DFT results

compound, case, method, remark, average length of the stretching bonds [Å]
Si(110) slab with H atoms on the remaining surface sites, "band of the antisymmetric Ge-H stretch of GeH3 bonded to Si (one mode per cell) at the reacting site after the step Ge2H6(g) → GeH3* + GeH3* (at two bonded surface atoms (bare Si and bare Ge)), slab model with a cell area of 1.3 nm²", DFT-PBEsol, the product may have lower forms, 1.540